First-principles data

r2SCAN gives HfScP2(110) (space group I41/amd) (3.7 Å film) a mean distance to the nearest neighbour of 2.473 Å, a distance between the film's outermost nuclei of 2.200 Å and a shortest distance between two atoms of 2.457 Å.
rVV10 predicts that Cu2AuRh(110) (space group P4/mmm) (7.8 Å film) has a work function of 5.25 eV.
PBEsol predicts that In2Ni4TiZr3Sb2 (space group C2) has a volume of 18.2 Å³/atom.
PET-OMat-S (machine-learned potential) gives Bi5PbSnBa4 (space group Pm) a shear modulus (Hill average) of 12.69 GPa, a Young's modulus (Hill average) of 33.22 GPa, a highest zone-centre vibration of the computed cell of 118.2 cm⁻¹, an energy of mixing from Ba4Sn2Bi5 and Ba4Pb2Bi5 in the P2/m structure of -0.167 meV/atom, a Poisson's ratio (Hill average) of 0.309 and a longitudinal speed of sound in a polycrystal of 2.504 km/s.
r2SCAN gives a neutral O_i center in ZnPt3Ca2 (space group R-3m) (24-atom cell) a largest shift of a host atom of 0.218 Å.
r2SCAN gives a neutral V_Nb center in WNbSi3C5 (space group P3m1) (40-atom cell, from the pure elements) a formation energy of 3.58 eV.
LDA predicts that Al3NbTi2(11-20) (space group P-3m1) (4.5 Å film) has a work function of 3.98 eV.
PBEsol gives AgNi4La2P3 (space group P-4m2) a lattice constant a of 4.056 Å and a lattice constant c of 9.463 Å.
PBEsol predicts that Bi substituting for Sb in La6RhSb2 (space group P31m) (1 in 6) has a substitution energy of 0.48 eV.
PBEsol gives a S_As center (site 3 of 4) in Al2Ga6As7Sb (space group Pmm2) (1 in 14) a substitution energy of 0.22 eV.
r2SCAN gives Pd2La3Si2N3(100) (space group I4/mmm) (5.8 Å film) a density of states within about 0.2 eV of the Fermi level of 0.393 states/eV per atom.
PBEsol predicts that Ru2NaKO6(001) (space group C2/c) (3.4 Å film) (remark: not the ground state) has a mean distance to the nearest neighbour of 1.906 Å, a distance between the film's outermost nuclei of 2.366 Å and a shortest distance between two atoms of 1.740 Å.
HSE06 predicts that a neutral In-on-P antisite in In5GaP4Sb2 (space group C222) (24-atom cell) has a calculated gap between filled and empty levels of 0.000 eV.
PBEsol predicts that Mo6RhPb (space group Pm-3) has a density of states within about 0.4 eV of the Fermi level of 0.823 states/eV per atom and an energy of mixing from Mo3Rh and Mo3Pb in the Pm-3n structure of 18.71 meV/atom.
r2SCAN+SOC predicts that a neutral Sb vacancy in In4N2AsSb (space group Pmm2) (32-atom cell) has a density of states within about 0.4 eV of the Fermi level of 0.207 states/eV per atom.
LDA predicts that AlB2(10-11) (space group P6/mmm) (18.3 Å film) (remark: doubtful: it includes the strain energy of another functional's geometry) has a surface energy of 1.82 J/m2.
HSE06 predicts that NiRh4Si2 (space group R-3m) has a calculated band gap of 0.00 eV.
HSE06 gives a neutral Cd_Sn center in SnCd3Te4 (space group I-42m) (32-atom cell, from the pure elements) (remark: doubtful: it includes the strain energy of another functional's geometry) a formation energy of -1.36 eV.
r2SCAN predicts that a neutral V_O center (site 1 of 2) in Cr2PbK2O8 (space group R-3m) (26-atom cell) has a mean outward shift of the defect site's first shell of neighbours of 0.425 Å and a largest shift of a host atom of 0.425 Å.
HSE06 gives Tl3Na2Br5 (space group C2/m) a calculated smallest direct gap of 3.696 eV.
LDA predicts that InSbSe2(11-20) (space group R-3m) (6.2 Å film) has a work function of 4.16 eV.
HSE06 predicts that a neutral V_O center (4-fold site) in AuPd2AgO4 (space group P2/m) (24-atom cell, from the pure elements) (remark: doubtful: it includes the strain energy of another functional's geometry) has a formation energy of 1.86 eV.
r2SCAN predicts that Fe3MgC (space group R-3m) has a density of states within about 0.4 eV of the Fermi level of 0.812 states/eV per atom, a spin polarisation near the Fermi level of -59.22 % and a largest spin moment on one atom of 2.424 μB.
PBEsol gives a neutral Sb vacancy (next to 3 Al and 1 Ga) in Ga5Al2As5Sb2 (space group Cm) (42-atom cell, from the pure elements) (remark: doubtful) a formation energy of 2.28 eV.